DFT results

α-MnMoO4, temperature: 300 | Boltzmann equation in PET-OMat, on a structure that the potential relaxed and DFT didn't (remark: without scattering by spins) | phononic thermal conductivity κ_ph parallel to the crystallographic b axis at room temperature from the BTE with a machine learning potential (MLP): 1.15 W/mK | lattice contribution to the c-axis thermal conductivity at room temperature from Boltzmann transport theory with a machine learning potential (MLP): 1.23 W/mK